DFT results

With ωB97M-V/SMD//B3LYP-D4, we obtain for the first transition state in the aqueous cleavage of the Si-Si bond of SiH(OH)-Si on an edge of a ten-atom cage cut from silicon and capped with H, as on a (100) face (a cluster model of silicon) by water (helped by NH3) (3 further explicit waters, etchant at 1 mol/L, direct path with no adduct; at this point: Si-O forms, Si-Si breaks and H transfer) a Wiberg bond order (WBO) of the silicon–silicon bond to the leaving group of 0.71, a charge of the central Si in Knizia's intrinsic atomic orbital scheme of 0.94 e, a q_IAO(leaving Si) of -0.15 e and a Si-O Wiberg bond order (forming bond) of 0.40.

With B3LYP-D4/C-PCM, we obtain for the first intermediate in the cleavage of the Si–Sn bond of the SiGeSn cluster model SiH2(OH)-SnH3 by HF2⁻ in water (3 further explicit waters, etchant at 1 mol/L, associative path; at this point: adduct) a Si–Sn distance to the leaving group of 2.599 angstrom, an interatomic distance between Si and F in the new bond of 1.830 angstrom and an angle subtended at the central atom by the added group and the leaving group of 88 degrees.

With HSE06 ΔSCF on r2SCAN+rVV10 geometries, we obtain for a surface In atom (bonded to 3 As, and to Cl of the adsorbate; 0.3 Å below the adsorbate-free surface's top heavy atom) beside reacted HCl (split into Cl (on In) and H (on As)) on pristine In0.5Ga0.5As (110) facet (at a coverage of 0.69/nm²) (remark: its lab check passed, but had no case like this; the alloy is an ordered stand-in; its calibration, in a metal, may not carry over; other products may be lower) an In 3d5/2 core-level binding energy (CLBE, from the surface's pre-adsorption vacuum level, aligned to one measured peak) of 448.79 eV.

With TASK on r2SCAN geometries, we obtain for ZnO (P63mc) with Y on 1.39% of the Zn sites (5.9×10²⁰ cm⁻³) (periodic array of neutral dopants, at the undoped r2SCAN lattice, no spin-orbit coupling) (remark: not checked against measurements) a doped-to-undoped band velocity ratio at the Fermi surface, corrected for supercell band folding of 1, an unfolded-band spectral weight at k_F of 98 %, an Y contribution to the band at the Fermi level of 0.7 % and a site-projected band weight at the Fermi surface (replaced atom, before doping) of 0.7 %.

With r2SCAN+rVV10, we obtain for the band of the O-H stretch of hydrogen-bonded OH bonded to two Hf (the highest in wavenumber of 3 such; one mode per cell) at the reacting site after the step O-H* + TiCl4 → O-TiCl3* + HCl on hydroxylated m-HfO2(-111) with 2.3 terminal and 2.3 bridging OH groups per nm² (1.3 nm² surface cell) (remark: such values missed their lab check in r2SCAN+rVV10; the product may have lower forms) a harmonic vibrational wavenumber ν̃ of 3588 cm⁻¹ and a harmonic freq. (deuterated, H → D) of 2612 cm⁻¹.

Calculations on HCl-adsorbed anatase TiO2(001) (10.9 HCl/nm², initially bare) (1.28 nm² supercell) with r2SCAN+rVV10 (remark: a rebuilt layer, which a real surface needn't reach; from a provisional projection; the starting surface has a lower form) yield an average ICOHP of the Cl-Ti bonds for added Cl coordinated to 1 Ti of -4.13 eV and an average Cl–Ti ICOBI of added Cl atoms coordinated to 1 Ti of 0.87.

With r2SCAN with semicore states, we obtain for an O atom (bonded to 3 In and 1 Ga at 2.08 to 2.28 Å) in amorphous In-Ga-Zn oxide (In:Ga:Zn = 3:1:1) (defect-free, quenched sample 5) (remark: such values missed their lab check; a learned potential made the glass) an oxygen-17 quadrupolar coupling C_Q of 2.00 MHz.

With HSE06 hybrid DFT, we obtain for the (Si(Ga)–Va(Ga)) defect complex in zinc-blende GaP (F-43m) (charge 0, spin 1, about Cs symmetry, nucleus: P with 4 Ga at 2.36 to 2.38 Å, 3.84 Å from the atom with the most spin, mean of 2 alike) a local spin population from Voronoi analysis of 0.043 electrons, a N_s↑ − N_s↓ in the atom's PAW sphere of 0.002 electrons and a N_p↑ − N_p↓ in the atom's PAW sphere of 0.026 electrons.